Calculated properties

r2SCAN+rVV10 gives 121Sb Mössbauer spectroscopy of Sb3Te2S2 [C2/m] a ⟨δ⟩ relative to InSb of -6.36 mm/s.